Hf4AsN2S (P-6m2) | optB88-vdW | mean atomic volume 14.9 Å^3/atom
ordered ZrS1.5Se0.5 (Pm, No. 6) | r²SCAN+rVV10 | softest optical mode frequency at q = 0 (negative if unstable) 69.17 cm-1
LaAgAs (P63/mmc, No. 194) | optPBE-vdW (remark: without LO-TO splitting) | highest phonon wavenumber at q = 0 (without LO–TO splitting) 187 cm-1
ScFBrI (R3m, No. 160) | HSE06+D3 | calculated minimum direct band gap 2.662 eV
Mg6LaSc (P4/mmm, No. 123) | DFT (PBEsol) | bulk modulus 41 GPa
Ti3InGa2 (P4/mmm, No. 123) | DFT (PBEsol) (remark: without LO-TO splitting) | highest phonon wavenumber at q = 0 (without LO–TO splitting) 266 cm-1
Au3Sn (Pmmn, No. 59) | r²SCAN+SOC | DOS near EF (about ±0.2 eV) 0.243 states/eV per atom
Sr2CaO3 (P-3m1) | PET-OMAD-S (machine-learned potential) (remark: without LO-TO splitting) | highest phonon wavenumber at q = 0 (without LO–TO splitting) 458 cm-1
Eu2O2Se (P-3m1, No. 164) | SevenNet-l3i5 (machine-learned potential) | mean atomic volume 19.4 Å^3/atom
MgLa2InN (P4/mmm) | DFT (r2SCAN) | ΔEf -0.87 eV atom⁻¹
Ag2InGaF6 (C2/m) | r²SCAN+SOC | mean atomic volume 13.7 Å^3/atom
In4AlSb5 (R3m) | DFT (r2SCAN) | directionally averaged hole effective mass (harmonic mean) 0.058 m0
Sc2GaAl2N5 (R3m, No. 160) | DFT (r2SCAN) | calculated density 4.840 g cm⁻³ | mean nearest-neighbor separation 2.119 Å | cell parameter a 3.023 Å | c-axis lattice parameter 36.90 Å | average of the 6 shortest interatomic distances from the Ga site 2.125 Å
BeTe (P-3m1, No. 164) | r²SCAN+D3(BJ) | calculated minimum direct band gap 3.022 eV [experiment: BeTe (F-43m): smallest direct gap = 4.1 eV (298 K)]
AgZnPO4 (I-4) | DD-r²SCANH | calculated minimum direct band gap 6.358 eV
Na2LaScSeS3 (Pm, No. 6), biaxial ε∥ = +1%, (010) plane | r²SCAN+rVV10 | mean atomic volume 23.6 Å^3/atom